Calculated properties

Sr2Ag3InGa4 in P-4m2 was studied in HLE17, where its N(E) within ~0.4 eV of EF equals 0.487 states/eV per atom. Within GGA-PBEsol, a neutral Co vacancy in ZrCo3Ni3Ge6 in P31m (39-atom cell) is found to have a N(E) within ~0.4 eV of EF of 0.696 states/eV per atom.